[DFT (r2SCAN)] LaPt₂Be₂ [I4/mmm], spin-unpolarized: energy of formation = -0.8 eV per atom
[DFT (r2SCAN)] Ir₂Pd₃ [R3̄m]: energy of formation = 0.0 eV per atom
[r²SCAN+rVV10] Hf₄CdIn₁₀Al [P4mm]: energy of formation = -0.2 eV per atom
[DFT (r2SCAN)] CuMg₂GaS₄ [I4̄2m]: energy of formation = -1.2 eV per atom